Computed values

DFT (r2SCAN) run on amorphous InGaZnO4, Zn atom (bonded to 4 O at 1.99 to 2.03 Å), defect-free, quenched sample 7 (remark: such values missed their lab check; a learned potential made the glass) finished: electric quadrupole interaction constant C_Q(⁶⁷Zn) = -13.2 MHz, asymmetry parameter of the nuclear quadrupole interaction = 0.29